DFT results

When BaCuNiP₂ [I-4m2] is calculated with DFT-r2SCAN, the shortest Cu–P distance is 2.28 angstrom, the shortest Ni–P distance is 2.28 angstrom and the shortest Ba–P distance is 3.37 angstrom. When Rb2EuMgSb2 [P-4m2] is calculated with r²SCAN+rVV10, the electron density-of-states effective mass is 0.32 m0, the 300 K effective density of conduction-band states NC is 4.6e+18 per cm³, the ΔE to next CB (same spin) is 0.20 eV, the hole density-of-states effective mass is 47 m0, the valence band effective density of states Nv at 300 K is 8.1e+21 per cm³ and the energy separation to the next valence band of the same spin is 0.00 eV. When Li₂MgSe₄Te [Imma] is calculated with DFT-r2SCAN, the energy above the convex hull is 40 meV per atom, the cohesive energy Ec is 3.04 eV per atom, the calculated density is 4.63 g cm⁻³ and the formation energy per atom including spin-orbit coupling is -0.875 eV per atom. When Cu₃InO₆ [Cmmm] is calculated with DFT-r2SCAN, the modulus of rigidity is 75.9 GPa, the Young's modulus E is 201 GPa, the Poisson's coefficient ν is 0.32, the calculated density is 6.43 g cm⁻³, the B is 188 GPa and the universal elastic anisotropy index is 0.66.